Simulation summary

Crystal & Space group & System & Functional & Remark & Result \\
\hline
perovskite BaTiO3 with 3 Sn for Ti in 8 formula units & - & one quasi-random cell, stress-free, space group Cm, pseudocubic axes a ≤ b ≤ c, single domain at 0 K and fixed strain & r²SCAN+rVV10 with PBEsol's Born charges and ε∞ & this method missed its lab check & lowest principal static permittivity 24.7; middle principal static permittivity 29.9; highest principal static permittivity 32.9 \\
IrAl intermetallic & Pm$\bar{3}$m & S trapped at a vacancy of Ir, S next to 8 Al and 1 Ir, including the vacancy's formation, S taken from H2S with release of H2, removed Ir referred to the pure element & r²SCAN+rVV10 on rescaled r²SCAN geometries & not checked against measurements; the real crystal is probably full of vacancies, unlike this ideal one & solution energy (without zero-point energy) 3.92 eV; solution energy (with zero-point energy from r2SCAN) 3.82 eV \\
polar o-phase (Pca21) HfO$_{2}$ (110) film with 8 layers of metal ions and vacuum on both sides & - & polar axis c, with 1 NH3 taken up on each face per 36 Å² cell & r²SCAN+rVV10 & not checked against measurements & surface energy (mean of both faces, relative to the crystal and free NH3 at 0 K) 1.31 J/m²; energy relative to the bulk monoclinic (P21/c) phase and free NH3 at 0 K 418.6 meV per cation; energy of the crystal that it was cut from relative to the bulk monoclinic (P21/c) phase 44.8 meV per cation; energy change from the bare film (per NH3 taken up, negative if favorable) -1.731 eV \\
amorphous porous organosilicate (SiCOH) with a 2:3 molar ratio of methyl groups to silicon (Si$_{27}$C$_{18}$O$_{45}$H$_{54}$ structural model) & - & reaction Si-CH3 + H2O → Si-OH + CH4 of one molecule with one Si-CH3 bond, at one 1.84 Å bond picked as typical, with the attacked Si bonded to 3 O and 1 C, and the leaving C to 3 H and 1 Si at angles of 110°, 111° and 111° to the bond & PBE0-D3(BJ) on r²SCAN+rVV10 geometries & the same calculation in r2SCAN+rVV10 missed its lab check on reaction energies; the glass is a bond-switching model & reaction energy (from the free gas and the empty glass, with the by-product removed to the gas, negative if favourable) -1.02 eV \\
amorphous SiO$_{2}$ film surface with an areal OH density of 4.1/nm² & - & tetrakis(dimethylamido)zirconium adsorbed on a full inhibitor layer of bis(dimethylamino)dimethylsilane (bound by SiMe2(NMe2)2 + H* → SiC4H12N* + C2H7N; 2.1 per nm²), less one molecule per cell,, 1.45 nm² cell, gas at 10 Pa & transition-state theory on optB88-vdW//r²SCAN+rVV10 & not checked against measurements; one patch of a glass that a learned potential made; the reference layer relaxed to a lower form; the slab has a lower form; with estimated vibrations & log10 of the equilibrium fractional coverage by the intact molecule, ignoring reactions (250 °C) -4.9 \\
IGZO & P2/m & Ga-site Cr, Ga and Zn ordered in rows, charge +2, spin 1/2, about Cs symmetry, nucleus: In with 6 O at 2.14 to 2.40 Å, 3.61 Å from the atom with the most spin & PBEsol on HSE06 geometries & - & quadrupole coupling eQVzz/h of ¹¹⁵In 243 MHz; net spin on the atom (in its Voronoi cell) 0.000 electrons \\
a shorted capacitor of wurtzite GaN (0001) between Rh(111) electrodes & - & 8 cation planes thick, fcc Rh strained to fit the film, abrupt single-domain model, planes counted from the interface that the polarization points away from & r²SCAN+rVV10 & not checked against measurements & density of states at the Fermi level in cation plane 7 0.023 per eV per cation; density of states at the Fermi level in cation plane 8 0.056 per eV per cation \\
bulk YF$_{3}$ crystal & Pnma & etch reaction YF3(s) + 3 CH3OH(g) → Y(OCH3)3(g) + 3 HF(g) & RPBE//r²SCAN+rVV10 & only r2SCAN+rVV10 has a lab check's verdict & overall reaction energy per atom removed 4.48 eV \\